Computed values

With PBE+D3(BJ), we obtain for HfZrTi2Se8 (P2/m) a mean atomic volume of 22.3 Å3/atom.
Calculations on hydrogen fluoride (No. 36) with PET-MAD-S 1.6+D3(BJ) (machine-learned potential) (remark: doubtful: it relaxed to a cell whose proportions differ from the given one's by over 8%) yield a mean atomic volume of 8.5 Å3/atom.